First-principles data

We ran PET-OMat-S (machine-learned potential) on the neutral zinc vacancy in Mg₂ZnO₃ (P3̄m1) (relative to the pure elements, supercell of 24 atoms) and found that its defect formation energy is 5.03 eV.